Simulation summary

According to HSE06 hybrid DFT, Mg2B3 in C2/m, #12 (on the lattice of Mg2C3) (remark: doubtful: a control may not isolate what it is meant to, or may not be quite as described) has a theoretical energy band gap of 0.00 eV.

At the GW (G₀W₀@HSE06) level, COSe in R3m, #160 (on the lattice of COS) shows a theoretical energy band gap of 7.56 eV.

At the DFT (PBEsol) level, Fe3Pt in P4/mmm, #123 (remark: doubtful) shows an average band velocity magnitude at E_F of 2.517 10⁵ m/s, a magnetocrystalline anisotropy energy (positive for an easy axis) of 0.151 meV per atom and a MAE per unit volume (positive for easy-axis anisotropy) of 1.953 MJ/m³.

According to SevenNet-l3i5 (machine-learned potential), Y2ScAlO6 in R-3, #148 (-0.8% uniaxial strain along [0001]) has a cell volume per atom of 11.6 A^3/atom.

According to MACE-MPA-0 (machine-learned potential), Sr3Sc2HfO9 in P-3m1 has a lowest Γ-point phonon frequency excluding acoustic modes (imaginary reported as negative) of -125.0 cm^-1.

According to DFT (PBEsol), Cu4Co8Sn3Si in R-3m (at 4 GPa) has an a-axis length of 4.050 Å, a c-axis length of 39.84 Å, a D_calc of 9.771 g cm⁻³, an average nearest-neighbor distance of 2.409 Å, a minimum first-shell coordination distance d_min of Sn of 2.491 Å and a longest Sn–X distance (X = first-shell neighbor) of 2.878 Å.

According to r2SCAN meta-GGA, Li2PbF6 in R3, #146 (remark: doubtful) has a directional harmonic mean hole mass ⟨1/m_h*⟩⁻¹ of 5.198 m0.

According to DFT (PBEsol), V3NiS6 in R-3 has a density of states within about 0.2 eV of the Fermi energy of 0.776 states/eV per atom, a spin polarisation near the Fermi level of 2.01 % and a largest on-site spin moment of 0.354 μ_B.

At the N12-SX level, Cu4ZnCdSi2S4Se4 in P1, #1 shows a theoretical energy band gap of 2.03 eV.

According to DFT (PBEsol), Ba4SnF10 in I4/m, #87 (remark: doubtful) has a directional harmonic mean hole mass ⟨1/m_h*⟩⁻¹ of 4.959 m0.

At the DFT (PBEsol) level, NbRuO4 in Cmmm shows a cell volume per atom of 11.0 A^3/atom.

At the PET-MAD-S 1.6 (machine-learned potential) level, Hf6NO in P-3, #147 (-1% biaxial strain in the (0001) plane) shows an E_strain of 3.250 meV per atom and an average in-plane stress (tensile positive) of -3.096 GPa.

According to r2SCAN+D3(BJ), C4H5N3Se in P-1 (at 1.5 GPa) has a lowest Γ-point phonon frequency excluding acoustic modes (imaginary reported as negative) of 40.78 cm^-1.

According to MACE-MPA-0 (machine-learned potential), URuIn5 in P4/mmm, #123 (remark: not the ground state) has a formation enthalpy of -0.08 eV per atom.

At the r2SCAN meta-GGA level, VNi7 in Fm-3m, #225 (+3% biaxial strain in the (001) plane, other dimensions held) (remark: doubtful) shows a density of states within about 0.2 eV of the Fermi energy of 1.018 states/eV per atom, a spin polarisation near the Fermi level of -82.04 % and a largest on-site spin moment of 1.018 μ_B.

At the HSE06 hybrid DFT level, FeRhO4 in I4_1md, #109 shows a magnetic moment per atom of 0.00 μ_B/atom.

At the HSE06 hybrid DFT level, ScTi3Bi2P2 in P3m1, #156 (P3m1 order with 26% unlike pairs) (remark: doubtful: a label or description may not fit the structure that was computed) shows a density of states within about 0.4 eV of the Fermi energy of 0.463 states/eV per atom.

At the r2SCAN meta-GGA level, ZnInPO in Pmc2_1, #26 (-2.25% uniaxial strain along [100], other dimensions held) shows an average nearest-neighbor distance of 2.140 Å, a minimum first-shell coordination distance d_min of P of 2.277 Å and a longest P–X distance (X = first-shell neighbor) of 2.500 Å.

At the PBEsol+DMFT level, ZnNi5 in Cmmm, #65 (+1.5% uniaxial strain along [100]) shows a theoretical energy band gap of 0.00 eV.

According to rev-vdW-DF2, MoCl6 in P-31m, #162 has a cell volume per atom of 24.4 A^3/atom.

According to r2SCAN meta-GGA, NiPtBi3 in P2_1/m, #11 (+1.5% uniaxial strain along [001]) has a density of states within about 0.2 eV of the Fermi energy of 0.462 states/eV per atom.

According to HSE06 hybrid DFT, Lu3ScSb4 in Pm-3m (+1.5% uniaxial strain along [111]) has a theoretical energy band gap of 0.00 eV.

According to r2SCAN meta-GGA, La4GaSnGe4 in P4/m, #83 has a cell volume per atom of 25.9 A^3/atom.

According to DFT-LDA, SnWS2Se2 in C2/m, #12 (remark: doubtful: it includes the strain energy of another functional's geometry) has a formation enthalpy of -0.39 eV per atom.